Crystal & Space group & System & Method & Remark & Net spin on the atom (in its Voronoi cell) [electrons] \\
\hline
ordered Hf0.5Zr0.5O2 & Pc & pair made of a tungsten-for-hafnium substitution and an oxygen vacancy defect (W_Hf–Vac_O), polar orthorhombic phase, Hf and Zr in alternate (001) planes, charge 0, spin 1, on the O site with 2 Hf and 2 Zr at a mean 2.19 Å, about C1 symmetry, nucleus: Zr with 6 O at 2.07 to 2.21 Å, 3.33 Å from the atom with the most spin & PBEsol on HSE06 geometries & - & 0.009 \\
4H-silicon carbide & P63mc & pair made of a carbon-on-silicon antisite defect and a sulfur-for-carbon substitution (C_Si–S_C), 4H polytype, charge +1, spin 1/2, on the hexagonal site of C and the quasi-cubic site of Si, about Cs symmetry, nucleus: Si with 4 C at 1.87 to 1.89 Å, 2.61 Å from the atom with the most spin, mean of 2 alike & DD-PBE0 on HSE06 geometries & - & 0.035 \\
silicon (Si) & - & pair made of platinum on a lattice site and sodium in an interstitial position (Pt_Si–Na_i), charge 0, spin 1/2, about C1 symmetry, nucleus: Si with 1 Pt at 2.33 Å and 3 Si at 2.33 to 2.38 Å, 2.33 Å from the atom with the most spin & DD-PBE0 on HSE06 geometries & the ground state is unsure & 0.134 \\
hafnia (HfO2) & Pca21 & indium-for-hafnium substitution (In_Hf), charge +1, spin 1, about C1 symmetry, nucleus: Hf with 7 O at 2.04 to 2.21 Å, 2.18 Å from the atom with the most spin & PBEsol on HSE06 geometries & a lower, rearranged state exists; the electron may be partly the host's own & -0.011 \\
monoclinic zirconium dioxide & P21/c & pair made of a chlorine-for-oxygen substitution and a lanthanum-for-zirconium substitution (Cl_O–La_Zr), charge -1, spin 1/2, on the O site with 3 Zr at a mean 2.09 Å, about C1 symmetry, nucleus: Zr with 7 O at 2.06 to 2.30 Å, 3.09 Å from the atom with the most spin & PBEsol on HSE06 geometries & - & 0.169 \\
hafnon (hafnium orthosilicate) & - & nickel-for-hafnium substitution (Ni_Hf), charge -1, spin 3/2, about Cs symmetry, nucleus: Hf with 8 O at 2.10 to 2.29 Å, 3.5 Å from the atom with the most spin, mean of 2 alike & DD-PBE0 on HSE06 geometries & - & 0.001 \\